With WC, we obtain for strontium cadmium oxide (SrCdO2) (space group R-3m, no. 166) (remark: doubtful: it includes the strain energy of another functional's geometry) a formation energy of -1.92 eV per atom.
With r²SCAN, we obtain for HfLiZn intermetallic (space group P-6m2, no. 187) a formation energy of 0.04 eV per atom.
With GGA-PBEsol, we obtain for silver gallium telluride (AgGaTe2) (space group I-42d, no. 122) (ε_[110] = -1.5%, uniaxial) (remark: without LO-TO splitting) a highest zone-center phonon frequency of 202 cm⁻¹.
With GGA-PBEsol, we obtain for HgZn4SSe4 (space group R3m, no. 160) (remark: doubtful: the gap is so narrow that the bands may be inverted) a hole mass (harmonic mean over directions) of 0.138 m_e.
With r²SCAN, we obtain for magnesium cadmium cobalt oxide (MgCd2CoO4) (space group R3m, no. 160) (remark: not the ground state) a density of states within about 0.2 eV of the Fermi level of 0.170 states/eV per atom, a spin polarisation near the Fermi level of -91.42 % and a largest spin moment on one atom of 2.525 μB.
With r²SCAN, we obtain for Sc2NS (space group R3m, no. 160) a lattice constant a of 3.343 Å, a lattice constant c of 17.89 Å, a density of 3.913 g/cm³ and a mean distance to the nearest neighbour of 2.351 Å.
With r²SCAN+rVV10, we obtain for CdSn2I4Br2 (space group C2/m) a mean electron effective mass of 0.44 electron masses.
With r²SCAN, we obtain for InAl5As3Sb3 (space group P3m1, no. 156) a mean electron effective mass of 0.12 electron masses.